Calculations on substitutional Fe on the Ga or In site at the In0.25Ga0.75As/GaAs(001) heterointerface (incorporated dose: 1.56x10^14 at/cm2) with HSE06 yield an E(solute at interface) − E(solute in bulk GaAs) of -0.11 eV, an E(solute at interface) − E(solute in bulk In0.25Ga0.75As) of 0.01 eV, an impurity energy difference (In0.25Ga0.75As bulk minus GaAs bulk) of -0.11 eV and a change in the band offsets of In0.25Ga0.75As relative to GaAs of 0.01 eV.
With r²SCAN+rVV10 with HSE06 band edges, we obtain for F-43m GaP(110) on F-43m AlAs(110) (remark: this method missed its lab check) a barrier height for electrons going from AlAs to GaP of 0.26 eV.
With r²SCAN+rVV10, we obtain for F-43m BP(111)B with a P6_3/mmc Pr(0001) overlayer (remark: this method failed a lab check: work of separation) a work of separation (WoS) of 3.24 J/m2.
Calculations on PdS2/HfS2 bilayer with r²SCAN+rVV10 with HSE06 band edges (remark: this method failed a lab check: barrier for holes) yield a barrier height for holes going from HfS2 to PdS2 of -0.636 eV.
With r²SCAN+rVV10, we obtain for P6_3/mmc MoS2(0001) with a Pm-3m HoMg(100) overlayer a shortest film–substrate distance of 2.62 angstrom and an interfacial dipole energy of -1.78 eV.
Calculations on Sc(0001) on TaN-ended Ta2N(11−21) with r²SCAN+rVV10 yield a separation between the metal and substrate slabs of 2.25 angstrom.
With r2SCAN, we obtain for a-ZrO2 with an Y3Os metal gate (remark: a learned potential made the glass) a work function of the metal surface exposed by separating the interface of 3.082 eV.
With r²SCAN with hybrid band edges, we obtain for a-Be0.6Ti0.4O1.4 deposited on GaN (remark: a learned potential made the glass) a barrier height for holes going from GaN to Be0.6Ti0.4O1.4 of 1.203 eV.